[rev-vdW-DF2] Pb₃CaS₄ (Pm-3m, cubic): enthalpy of mixing ΔH_mix from the Fm-3m end members CaS and PbS = 23.75 meV/atom